formula & space group & method & result \\
\hline
LaO$_4$SiTeY & Pbcm & r²SCAN & bulk modulus 117 GPa \\
La$_3$NSb & P6$_3$/mmc & r²SCAN & calculated band gap 0.00 eV \\
Ba$_6$Pt$_5$Te$_{16}$(011) slab & C2/m & r²SCAN & surface energy 0.34 J/m² \\
Cs2HfS4 & Cmcm & HSE & calculated least direct gap 2.53 eV \\